Calculated properties

Compound & Space group & Case & Functional & Remark & Formation energy [eV/atom] \\
\hline
intermetallic Sr$_{4}$Mg$_{5}$La & #123 & - & PET-MAD-S 1.6 (machine-learned potential) & - & -0.07 \\
In3GaTe2Se2 & Pm & sheet, 1 layer & LDA & doubtful: it includes the strain energy of another functional's geometry & -0.32 \\
intermetallic YScSn & #129 & - & r²SCAN+rVV10 & doubtful: it includes the strain energy of another functional's geometry & -0.80 \\
intermetallic MnAgZn & #129 & - & r2SCAN & doubtful: a missing or small moment may come from starting with too little spin, or none & 0.16 \\
intermetallic Ca$_{3}$Mg$_{4}$Sc & #123 & - & MS-B86bl & doubtful: it includes the strain energy of another functional's geometry & -0.03 \\
Co2RhAg2Al5 & Amm2 & - & r2SCAN & - & -0.41 \\
ScBiO$_{3}$ (scandium bismuth oxide) & #62 & - & SevenNet-l3i5 (machine-learned potential) & - & -2.36 \\
ordered Sn$_{0.25}$Ge$_{0.75}$ & #148 & - & r²SCAN+SOC & doubtful: it includes the strain energy of another functional's geometry & 0.16 \\
Mg$_{2}$SnSiP$_{4}$ & #82 & - & LDA & doubtful: it includes the strain energy of another functional's geometry & -0.34 \\
intermetallic CaGa$_{4}$ & #139 & - & r²SCAN+D3(BJ)-ATM & doubtful: it includes the strain energy of another functional's geometry & -0.43 \\
RuIrS$_{4}$ (ruthenium iridium sulfide) & #14 & - & r2SCAN & - & -0.57 \\
CsRbCa$_{2}$H$_{6}$ (cesium rubidium calcium hydride) & #225 & - & HSE06 & - & -0.43 \\